Simulation summary

LiTl2TiCl6 (space group R-3, no. 148), neutral Tl vacancy (V_Tl), calculated in a cell of 40 atoms / MS-B86bl / mean density of states in a window of roughly ±0.4 eV centred on EF 0.196 states/eV per atom / spin polarization P close to the Fermi level 95.82 % / total magnetization of the cell 3 Bohr magnetons / largest atomic spin magnetic moment 0.799 Bohr magnetons
Au7Cu2 (space group P-62m, no. 189), Au-site Zn (Zn_Au) (12-fold site), substituted fraction x = 1/21 / GGA-PBEsol (remark: doubtful) / mean density of states in a window of roughly ±0.4 eV centred on EF 0.307 states/eV per atom
InGa5N5Sb (space group P3m1, no. 156), N-site C (C_N) (site 3 of 5), substituted fraction x = 1/15 / GGA-PBEsol / mean density of states in a window of roughly ±0.4 eV centred on EF 0.158 states/eV per atom
Ca2Ir4ZnGa3 (space group P-4m2, no. 115) / LDA / mean density of states in a window of roughly ±0.4 eV centred on EF 0.408 states/eV per atom
Ti5Nb3CN7 (space group Cm, no. 8), Ti-site W (W_Ti) (site 3 of 4), substituted fraction x = 1/10 / r²SCAN / mean density of states in a window of roughly ±0.4 eV centred on EF 0.365 states/eV per atom
RhPdGa (space group I4mm, no. 107) / HSE / mean density of states in a window of roughly ±0.4 eV centred on EF 0.413 states/eV per atom
Y2ZrSb3 (space group I4/mmm, no. 139) / LDA / mean density of states in a window of roughly ±0.4 eV centred on EF 0.408 states/eV per atom
Pt2Cu3 (space group C2/m, no. 12), Pt-site Zn (Zn_Pt), substituted fraction x = 1/12 / r²SCAN / mean density of states in a window of roughly ±0.4 eV centred on EF 0.490 states/eV per atom
In3AlGa2N5As (space group Cm, no. 8) / GGA-PBEsol / mean density of states in a window of roughly ±0.4 eV centred on EF 0.085 states/eV per atom / mixing enthalpy with respect to Cm In3Ga3N5As and Cm In3Al3N5As -4.722 meV/atom
Sc6C2PSe3 (space group P-1), neutral Sc vacancy (next to 2 C, 1 P and 3 Se), 36-atom cell / HSE / mean density of states in a window of roughly ±0.4 eV centred on EF 0.034 states/eV per atom
Sr3Ta4O12 (space group Im-3, no. 204), neutral O self-interstitial (O_i), calculated in a cell of 38 atoms / HSE / mean density of states in a window of roughly ±0.4 eV centred on EF 0.110 states/eV per atom
C15 GdNi2 / HSE / mean density of states in a window of roughly ±0.4 eV centred on EF 0.451 states/eV per atom / spin polarization P close to the Fermi level 44.21 % / largest atomic spin magnetic moment 7.438 Bohr magnetons
Ca2Pt3CuAs4 (space group C222, no. 21), As-site Si (Si_As) (site 2 of 3), substituted fraction x = 1/12 / GGA-PBEsol / mean density of states in a window of roughly ±0.4 eV centred on EF 0.351 states/eV per atom
Mg3Pd2Au4Zn3 (space group Imm2, no. 44) / r²SCAN / mean density of states in a window of roughly ±0.4 eV centred on EF 0.279 states/eV per atom / shear modulus (VRH average) 25.85 GPa / Hill-averaged Young's modulus 72.25 GPa / frequency of the highest optical mode at Γ in the computed cell 274.6 cm⁻¹ / Poisson's ratio (Voigt–Reuss–Hill average) 0.397 / longitudinal sound speed in the polycrystalline material 3.700 km/s
WMo2Cr (space group P4/mmm) / r²SCAN-L / mean density of states in a window of roughly ±0.4 eV centred on EF 0.700 states/eV per atom
Ba2MgRuO6 (space group Fm-3m), Os substituting for Ru, 1 in 4 / HSE (remark: not the ground state) / mean density of states in a window of roughly ±0.4 eV centred on EF 0.167 states/eV per atom / spin polarization P close to the Fermi level 95.80 % / total magnetization of the cell 8 Bohr magnetons / largest atomic spin magnetic moment 1.627 Bohr magnetons
Sn6GaGe8C3 (space group P1, no. 1), dopant pair: middle / GGA-PBEsol / mean density of states in a window of roughly ±0.4 eV centred on EF 0.121 states/eV per atom
Hf5GaSb3 (space group P6_3/mcm, no. 193), Sb-site Pb (Pb_Sb), substituted fraction x = 1/12 / SCAN / mean density of states in a window of roughly ±0.4 eV centred on EF 0.386 states/eV per atom
CdO (space group Fm-3m) / LDA / mean density of states in a window of roughly ±0.4 eV centred on EF 0.282 states/eV per atom
TiAgAl2 (space group I-4m2), neutral N interstitial, 36-atom cell / HSE / mean density of states in a window of roughly ±0.4 eV centred on EF 0.577 states/eV per atom
TiAuAl2 (space group P4/mmm, no. 123), Ti-site Zr (Zr_Ti), 12.5% Zr doping / rev-vdW-DF2 / mean density of states in a window of roughly ±0.4 eV centred on EF 0.470 states/eV per atom
Hf2Zr4CN5 (space group Pmmm, no. 47), neutral Zr vacancy (V_Zr) (site 1 of 3), calculated in a cell of 48 atoms / r²SCAN / mean density of states in a window of roughly ±0.4 eV centred on EF 0.272 states/eV per atom
Mg4NiZn (space group Fmmm, no. 69), Mg-site Au (Au_Mg) (site 2 of 2), substituted fraction x = 1/16 / HSE12 / mean density of states in a window of roughly ±0.4 eV centred on EF 0.306 states/eV per atom
Hf5Si3 (space group P-31m, no. 162), Hf-site La (La_Hf) (15-fold site), substituted fraction x = 1/30 / vdW-DF3-opt2 / mean density of states in a window of roughly ±0.4 eV centred on EF 0.512 states/eV per atom